First-principles data

r2SCAN+U+rVV10 gives orthorhombic FeOBr in Pmmn, no. 59 a formation energy of -1.23 eV per atom. r2SCAN with HSE06 band edges predicts that the point defect Dyᵢ in monoclinic Dy₂OS₂ in P2₁/c, no. 14 (at the chemical potential limit most favorable to the defect) (remark: further charges may be stable) has a formation energy with Fermi level at valence band top (charge +3) of -0.80 eV, a formation energy with Fermi level at valence band top (charge +2) of 1.37 eV, a formation energy with Fermi level at valence band top (charge +1) of 3.92 eV, a formation energy with Fermi level at valence band top (charge 0) of 6.43 eV and a formation energy with Fermi level at valence band top (charge -1) of 10.02 eV. HSE06 gives Ar migration by the interstitial mechanism in Si (diamond-cubic, charge 0) a migration barrier (in all three dimensions) of 1.27 eV. r²SCAN predicts that Sr4Ta2O9 in P63/m has a volume of 15.7 Å³ per atom. r2SCAN with HSE06 band edges predicts that the point defect V_As in pyrite-type PtAs₂ (at the chemical potential limit most favorable to the defect) (remark: further charges may be stable) has a formation energy with Fermi level in mid gap of 2.48 eV. r2SCAN+U predicts that the (001) surface of Ba2MnO3 in C2/c (ending in O over Ba) has a surface energy of 0.77 J/m². r²SCAN predicts that the tetragonal NdCr₄Al₈(110) surface in I4/mmm, no. 139 (terminated by a half layer of Cr, with 2 Al beneath) (remark: 4f moments left out) has a moment within spheres of topmost atoms (Cr) of 3.45 μB. r²SCAN gives Mo in dilute solid solution in rock salt TiN (remark: it replaces Ti) a heat of solution at saturation of 0.42 eV and a change of volume of 1.1 Å³ per solute atom.